Simulation summary

When Pd solute at the bcc Mo Σ5 (001) twist grain boundary (substituting on the most open Mo site, one solute atom per 0.99 nm²) is calculated with DFT (r2SCAN) (remark: this method missed its lab check), the E_seg relative to a substitutional site in bulk Mo (negative if bound) is -1.05 eV.